We ran r²SCAN with HSE06 band edges on Va_S in Ag2Sc2HfS6 (P-31m) (in the growth that favours it most) (remark: further charges may be stable; The perfect crystal gains by a distortion that a defect or a carrier set off in another calculation, so it is probably unstable at 0 K, and these numbers are for the undistorted form) and found that its midgap formation energy is 2.50 eV.
When Va_Hf^{0} in Ba8HfTi7O24 (I4mm) (Hf-rich) is calculated with r2SCAN, the unrelaxed defect formation energy is 18.08 eV and the ΔM_net is 2 Bohr magnetons.
We ran r²SCAN+rVV10 with HSE06 band edges on O_F in RhSF (P3m1) and found that its 0–0 transition energy for electron capture starting from charge state 0 is 1.18 eV, its Franck–Condon shift for electron capture at charge 0 is 0.23 eV, its mean phonon energy E_ph for capture of an electron by the 0 charge state is 50 meV, its Huang–Rhys factor S (lower bound, electron capture, q = 0) is 4.6, its classical barrier for nonradiative electron capture in the 0 charge state is 0.99 eV and its luminescence band maximum for radiative capture of an electron by the defect with charge 0 is 0.96 eV.
When La_Ca in CaBi2O4 (C2/m) (in the growth that favours it most) is calculated with r²SCAN with HSE06 band edges, the midgap formation energy is 0.10 eV.
We ran r²SCAN+rVV10 on Mn at infinite dilution in In4SbAs3 (P-43m) (remark: it replaces In; with a chemical potential of -0.4 eV for the replaced atom) and found that its enthalpy of solution from the pure element is 0.27 eV.
When N_O in perovskite YGaO3 (site 8d at 0.2 0.55 0.7) is calculated with HSE06 (remark: further charges may be stable), the trap level E_t − E_v (3+/+) is 1.62 eV, the trap depth E_c − E_t (3+/+) is 4.20 eV, the trap level E_t − E_v (+/0) is 1.68 eV, the trap depth E_c − E_t (+/0) is 4.13 eV, the trap level E_t − E_v (0/-) is 2.28 eV and the trap depth E_c − E_t (0/-) is 3.54 eV.
We ran r2SCAN on Va_Y^{0} in Y4TiSi2O9F6 (Cmcm) (site 8g at 0.13 0.21 0.25, Y-rich) and found that its defect formation energy is 15.04 eV.
We ran HSE06 on the O_i-O_i complex in beta-Si3N4 (remark: O_i–O_i can rearrange into a lower defect) and found that its E_b for Fermi level at the valence band maximum (positive = bound) is 1.11 eV and its E_b for neutral defects (positive = bound) is 1.26 eV.
We ran r2SCAN on Hf6InN(11-20) (R-3) (terminated by Hf over Hf and Hf) and found that its change in distance of the outermost Hf atoms from the slab midplane on relaxation is -0.23 Å.
When SrV(PO4)2(101) (C2/m) (terminated by 2 O over 2 O and P) is calculated with r²SCAN+U, the site-projected magnetic moment of the outermost V atoms is 0.80 Bohr magnetons.
We ran r2SCAN on TaV4W(100) (F-43m) (terminated by 2 V over W and, on the other side, terminated by Ta over 2 V) and found that its avg. surface energy γ_s is 3.35 J m-2 and its mean surface stress (f_xx + f_yy)/2 (tension positive) is 3.5 N/m.
We ran HSE06 on SrTiO3(11-1) (P21/m) (terminated by O over 2 O, from the bulk band edges) and found that its CBM depth below vacuum is 1.37 eV. Experimentally, SrTiO3 (Pm-3m) has an electron affinity of 3.9 eV.